Computed values

Ba2ZnAsN in P21/m, #11 by r2SCAN+rVV10 → conduction-band effective mass 0.75 m_e
rock-salt strontium oxide in Fm-3m, #225 by DFT (r2SCAN) → conduction-band effective mass 0.52 m_e; vs measured: electron mass = 0.77 m_e (polaron, Hall mobility)
SiPF in R3m by r2SCAN+rVV10 → conduction-band effective mass 0.33 m_e
Cs2V4O9 in P42/m, #84 by r2SCAN+U → conduction-band effective mass 27.00 m_e